* Cu deposited on Pd(100) at 370 K and 0.001 ML/s: VASP (PBE) terrace barrier 0.666 eV, descent barrier 0.515 eV, log10 of the islands per cm² 12.06, seed left bare at 1 ML 0.468 %, atoms swapped into the seed 1.40 %
* Ta2Co [I4/mcm], (101) facet, NM calculation: DFT-r2SCAN work function 4.32 eV
* isolated Tl atom in bulk Cu subjected to −1.5 GPa at 100 °C: PBEsol barriers and modes in the five-frequency model (remark: positive pressure is hydrostatic tension) log10 of the solute's D in cm²/s -27.01
* Heusler Co2TaSn: DFT-r2SCAN mean surface energy of the equilibrium shape 1.63 J/m², flatness of the equilibrium shape 1, elongation of the equilibrium shape 1, formation energy of a 5 nm particle 0.098 eV per atom